DFT results

At the RPBE level, in-plane W diffusion along the coincidence interface between Rh(111) and Si-terminated 3C-SiC(111) (matched at 4:3 surface cells, rotated by 30°, SiC strained by 0.7% and 0.7%) (remark: the same calculation in r2SCAN missed its lab check; an idealized interface) shows an E(substitutional W) − E(most stable W state there) of 0.00 eV and a ΔE(W_Rh–V_Rh) vs. the lowest-energy W configuration there of 1.22 eV.
According to r2SCAN, W diffusion along the coincidence interface of Ru(0001) with bcc Ta(110) (matched at 6:5 surface cells, rotated by 19.5°, Ta strained by 0.2% and -1.8%) (remark: this method missed its lab check; an idealized interface) has an E(substitutional W) − E(most stable W state there) of 0.00 eV.